Computed values

Q: What does HSE06 on r²SCAN geometries give for an In atom (with a share of the trapped electrons; neighbours O at 2.09, 2.11 and 2.19 Å; nearest metal In at 2.81 Å; 3.85 Å from the defect) at interstitial H (charge -1; as a hydroxyl; nearest metals Zn at 2.4 Å, Ga at 2.5 Å, In at 2.6 Å, In at 2.7 Å and In at 2.8 Å) in amorphous In-Ga-Zn oxide (In:Ga:Zn = 5:1:3) (remark: such values missed their lab check, which had only other elements; a learned potential made the glass; metals trap two of the electrons, and in HSE06 such forms are almost never as stable as charge +1)?
A: The quadrupole coupling constant C_Q of ¹¹⁵In is -317 MHz and the quadrupole asymmetry parameter η is 0.65.

Task: estimate the r2SCAN result for an O atom (bonded to 2 In and 1 Ga; 3.86 Å from the defect) at an O vacancy (charge +2; the missing O was bonded to 1 In and 3 Zn; nearest metals In at 2.2 Å, Zn at 2.3 Å, Zn at 2.4 Å, Zn at 2.5 Å and Ga at 3.6 Å) in amorphous InGaZnO4 of low density (5.24 g/cm³) (remark: such values missed their lab check; a learned potential made the glass; includes a lasting rearrangement of the glass).
Answer: ¹⁷O quadrupolar coupling constant C_Q 5.47 MHz and quadrupole asymmetry parameter η 0.48

Task: estimate the harmonic transition-state theory on rev-vdW-DF2 result for the reaction Ru(CH2C(CH)CH2)(CO)3* → Ru(CO)3* + CH2C(CH)CH2* on Ru/Si-terminated CsCl-type RuSi(110) (remark: this method missed its lab check on barriers).
Answer: log₁₀ of the forward rate constant k_f (s⁻¹) at 200 °C 3.6, log₁₀ of the forward rate constant k_f (s⁻¹) at 300 °C 5.3, log₁₀ of the forward rate constant k_f (s⁻¹) at 400 °C 6.4 and lg(k_rev/s⁻¹) at 300 °C, site-normalised, unit coverages 4.3

Task: estimate the rev-vdW-DF2 result for CH₃OH surface species on a NiSi₂(111) slab with silicon termination.
Answer: shortest O-Si distance (adsorbate O, surface Si) 1.99 Å, maximum C-H bond length within the adsorbate 1.10 Å, carbon–oxygen bond length in the adsorbate 1.47 Å and oxygen–hydrogen bond length in the adsorbate 0.99 Å

Task: estimate the B2GP-PLYP-D3(BJ)//ωB97X-D3(BJ) result for the gas-phase electron-impact dissociative ionization CClBr₂I + e⁻ → Cl⁺ + CBr₂I + 2e⁻ (remark: this method's mean absolute error is over its lab check's limit).
Answer: thermodynamic threshold energy at 0 K 15.71 eV

Task: estimate the r²SCAN+rVV10 result for rutile TiO2 with 4 interstitial H and 1 Ti vacancy in 16 formula units (energetically most favorable arrangement found, stress-free cell (C2/m)) (remark: not checked against measurements).
Answer: average distance from Ti to its bonded neighbors 1.951 Å, shortest Ti bond length 1.801 Å, ECN of Ti 5.9, max. Ti displacement from ideal site 0.15 Å, max. O displacement from ideal site 0.15 Å and average distance from H to its bonded neighbors 0.985 Å

Task: estimate the a collision-limit estimate on ωB97M(2)//PBE0-D3(BJ) result for the gas-phase reaction NI2 → NI + I (remark: not checked against measurements).
Answer: upper-bound log10 k(p→∞) at 200 °C, with k in s⁻¹ 1.7, upper-bound log10 k(p→∞) at 300 °C, with k in s⁻¹ 4.1 and upper-bound log10 k(p→∞) at 400 °C, with k in s⁻¹ 5.8

Q: What does r2SCAN give for a-In-Ga-Zn-O (In:Ga:Zn = 1:1:2) containing an O_i defect (where the defect of charge 0 is a peroxide species, first O coordinated to Ga at 1.93 Å and In at 2.19 Å, second to In at 2.07 Å and Zn at 2.20 Å) (remark: a learned potential made the glass; not checked against measurements, and a related check on crystals missed; a single hole may be bound too weakly; one site in one model)?
A: The transition level ε(0/−) measured down from the CBM is 0.73 eV, the transition level ε(−/2−) measured down from the CBM is 0.81 eV, the transition level ε(0/−) measured from the VBM is 0.65 eV and the transition level ε(−/2−) measured from the VBM is 0.56 eV.